DFT results

Q: What does r2SCAN+rVV10 give for Tl$_{2}$HgTcCl$_{8}$ [P$\bar{1}$, no. 2]?
A: The m$_{e}$* (DOS) is 9.0 m_e, the N$_{C}$ (300 K) is 6.8e+20 cm⁻³, the gap to the next-higher conduction band in the same spin channel is 0.00 eV, the m$_{h}$ is 3.8 m_e, the hole DOS effective mass is 5.8 m_e and the effective valence band density of states (300 K) is 3.5e+20 cm⁻³.

Task: estimate the r2SCAN result for ScPtAu$_{2}$ [I4/mmm, no. 139].
Answer: DOS(E$_{F}$) 0.41 per eV per atom

Q: What does r2SCAN+rVV10 give for Au$_{3}$Ga$_{2}$Te$_{4}$ [C2/c, no. 15]?
A: The centre of gravity of the occupied Te 5s states with respect to the Fermi energy is -11.25 eV, the electron occupation of the 5p subshell per tellurium atom is 4.3 and the centre of gravity of the occupied Te 5p states with respect to the Fermi energy is -2.84 eV.

Task: estimate the r2SCAN+U result for CeGaO3 (cerium gallate) [No. 62].
Answer: electron occupation of the 5d subshell per cerium atom 1.1, occupied Ce 5d band center relative to the valence band maximum -4.87 eV, electron occupation of the 4f subshell per cerium atom 1.2, occupied Ce 4f band center relative to the valence band maximum -0.44 eV, electron occupation of the 4s subshell per gallium atom 0.5 and occupied Ga 4s band center relative to the valence band maximum -8.35 eV